compound & symmetry & theory & remark & result \\
\hline
InGa3Sb4 & R3m & TASK & doubtful: the gap is so narrow that the bands may be inverted & hole effective mass (harmonic mean over directions) 0.059 m_e \\
In$_{8}$P$_{7}$As & R3m, #160 & PBEsol & doubtful: the gap is so narrow that the bands may be inverted & hole effective mass (harmonic mean over directions) 0.112 m_e \\
InTl$_{3}$K$_{2}$I$_{6}$ & C2, #5 & HLE16 & doubtful & hole effective mass (harmonic mean over directions) 1.332 m_e \\
Tl2AgBiCl6 & Fm-3m & PBEsol & - & hole effective mass (harmonic mean over directions) 0.385 m_e \\
PbSr$_{3}$Te$_{4}$ & Pmmm, #47 & rev-vdW-DF2 & doubtful & hole effective mass (harmonic mean over directions) 0.211 m_e \\
Sn$_{3}$HfS$_{7}$Se & R3m, #160 & r2SCAN & doubtful: two programs disagree under PBEsol & hole effective mass (harmonic mean over directions) 1.133 m_e \\
Na$_{2}$ScCl$_{5}$ & P4/mmm & PBEsol & doubtful & hole effective mass (harmonic mean over directions) 1.351 m_e \\
In$_{4}$TeS$_{3}$ & Pm, #6 & TASK & - & hole effective mass (harmonic mean over directions) 0.489 m_e \\
K4H3F & I4/mmm & r2SCAN & - & hole effective mass (harmonic mean over directions) 1.302 m_e \\
TlSrClBr$_{2}$ & P2$_{1}$/m, #11 & vdW-DF3-opt1 & - & hole effective mass (harmonic mean over directions) 1.758 m_e \\
IrCoSb$_{2}$Te$_{2}$ & P2$_{1}$, #4 & r2SCAN & doubtful & hole effective mass (harmonic mean over directions) 0.281 m_e \\
H2As2ZrO6 & P-3 & LDA & - & hole effective mass (harmonic mean over directions) 0.963 m_e; shear modulus (VRH average) 28.99 GPa; VRH-averaged elastic modulus E 68.18 GPa; C$_{11}$ 97.87 GPa; C$_{12}$ -6.59 GPa; C$_{13}$ 27.23 GPa \\